## MoN2Zr (#157), neutral antisite Zr on the Mo sublattice (6-fold site), 36-atom cell
EV93 results
computed gap between filled and empty levels: 0.000 eV

## ScAg2InO4 (P-3m1)
MACE-MPA-0 (machine-learned potential) results
elastic constant C44: 13.20 GPa
Poisson's ratio (Hill average): 0.356

## Al4CoNi4Ti (#8), (010) surface plane, 8.1 Å film
r2SCAN+rVV10 results
density of states within about 0.2 eV of the Fermi level: 0.586 states/eV per atom

## As3S6Sc (#11), P-on-S substitution (site 2 of 6), 1 in 24
DFT (LDA) results
remark: doubtful: the moment doesn't fit the electron count, so bands are partly filled on this k-mesh
net spin moment of the cell: 0.567 μB
largest spin moment on one atom: 0.270 μB

## Cd4SeSTe2 (I-4)
DFT-PBEsol results
volume: 30.1 Å³/atom

## In2Ga2AlAs5 (I-4m2)
PET-OMAD-S (machine-learned potential) results
volume: 24.9 Å³/atom

## Si2C (disilicon carbide) (#141), (110) surface plane, 5.7 Å film
DFT-r2SCAN results
density of states within about 0.2 eV of the Fermi level: 0.364 states/eV per atom

## Ag3Mn3Se8V (#166)
DFT-r2SCAN results
density of states within about 0.4 eV of the Fermi level: 0.376 states/eV per atom
spin polarisation near the Fermi level: 91.05 %
largest spin moment on one atom: 4.041 μB

## BiMg2O6Rh (#146), Ti-on-Rh substitution, 1 in 4
r2SCAN+rVV10 results
computed widest gap near the Fermi level: 1.104 eV
computed gap between filled and empty levels: 0.000 eV

## ordered WS1.5Te0.5 (#12), ultrathin sheet, 3 layers
rVV10 results
remark: doubtful
ionization energy: 5.36 eV

## BeCs4P2 (#166)
DFT-HSE06 results
computed widest gap near the Fermi level: 1.704 eV
computed gap between filled and empty levels: 1.704 eV

## Ti2MnTe6 (C2/m), sheet, 1 layer
DFT (LDA) results
remark: doubtful: it includes the strain energy of another functional's geometry
energy of formation: -0.45 eV/atom

## IrNb4Pd3Si4 (#6)
DFT-r2SCAN results
lattice constant a: 6.448 Å
lattice constant b: 3.773 Å
lattice constant c: 7.392 Å

## MoSSe3W (#25), neutral antisite S on the Se sublattice (site 2 of 3), 48-atom cell
DFT (LDA) results
computed widest gap near the Fermi level: 0.920 eV
computed gap between filled and empty levels: 0.920 eV

## WC-type niobium(III) nitride (#187), Sb-on-Nb substitution, 1 in 18
PBEsol+DMFT results
largest lasting moment of a d shell in the paramagnet: 0.063 μB
largest instantaneous moment of a d shell: 1.574 μB

## Al3Fe4Si (#123), In-on-Al substitution (14-fold site), 1 in 12
MACE-MPA-0 (machine-learned potential) results
substitution energy: 2.07 eV

## Ga3InS2Se2 (#164), neutral In vacancy, 48-atom cell, from the pure elements
HSE06+D3(BJ) results
remark: doubtful: it includes the strain energy of another functional's geometry
defect formation energy: 3.37 eV

## Ge2LaNi2Zr (#164), (11-20) surface plane, 8.3 Å film
r2SCAN+rVV10 results
density of states within about 0.2 eV of the Fermi level: 0.671 states/eV per atom

## CoGeZr (#129)
PBEsol+DMFT results
largest lasting moment of a d shell in the paramagnet: 0.241 μB
largest instantaneous moment of a d shell: 1.423 μB
mass enhancement of the quasiparticles: 1.266

## DyS (dysprosium monosulfide) (#225), (110) surface plane, 7.8 Å film
PET-OMat-S (machine-learned potential) results
remark: not the ground state
surface energy: 0.86 J/m2

## Co2GaGe (Fm-3m), (110) surface, 6.1 Å film
DFT-PBEsol results
net moment: 0.02 μB/atom

## Pt2SSe2Te (#6)
r2SCAN+D3(BJ) results
lattice constant a: 5.213 Å
lattice constant b: 3.767 Å
lattice constant c: 13.03 Å

## Co3NiAs3S5 (R3)
DFT-HSE06 results
density of states within about 0.4 eV of the Fermi level: 0.436 states/eV per atom

## Ti6Al2N (Fm-3m), Zr substituting for Ti, 1 in 24
DFT-HSE06 results
remark: doubtful: the cells may differ in a second way, such as a distortion that only some of them made, so their differences needn't come from the stated change
substitution energy: -0.04 eV

## YBiO4 (C2/c)
DFT-HSE06 results
shortest distance between two atoms: 2.006 Å

## hexagonal tantalum diboride, Nb-on-Ta substitution, 1 in 8
optB88-vdW results
density of states within about 0.4 eV of the Fermi level: 0.320 states/eV per atom

## Be12Mo (I4/mmm), neutral Be vacancy (12-fold site), 52-atom cell
DFT-PBEsol results
density of states within about 0.4 eV of the Fermi level: 0.190 states/eV per atom

## AlRu4Ta2Ti, (110)-oriented slab, about 9 Å thick, with Ag for the outermost Al
DFT-r2SCAN results
work function: 4.72 eV

## Ag2AuIn2Pd2 (#12), (100) surface plane, 9.1 Å film
DFT-r2SCAN results
mean distance to the nearest neighbour: 2.751 Å
distance between the film's outermost nuclei: 8.331 Å
shortest distance between two atoms: 2.666 Å

## Cs2Sb2Sn (#15), Se-on-Sb substitution, 1 in 12
DFT-HSE06 results
substitution energy: -0.66 eV

## Ba5O8Pb3 (#107)
r2SCAN+D3(BJ) results
remark: doubtful
hole mass (harmonic mean over directions): 1.156 m_e

## Sc10As3Se3 (P31m), neutral Sc vacancy (15-fold site), 48-atom cell
DFT (LDA) results
density of states within about 0.4 eV of the Fermi level: 0.774 states/eV per atom